Computed values

Crystal; System; Theory; Remark; Binding energy E_b of the carbon 1s level with respect to the vacuum level of the surface without adsorbates (calibrated to one measured line) [eV]
α-cristobalite SiO2(101) with 4.9 single silanols per nm²; "C atom (in C9H16HfN2; bonded to H, 2 C and Hf; one of 5 alike) of the adsorbed product of the step O-Hf(C5H5)(NMe2)2* + H → O-Hf(C5H5)(NMe2)(NMeCH2)* + H2 (earlier: HfCp(NMe2)3 binds at O-H and loses NMe2 as HNMe2), coverage 0.61 per nm²"; HSE06 ΔSCF on r²SCAN+rVV10 geometries; "its lab check passed, but had no case like this; the product may have lower forms"; 290.28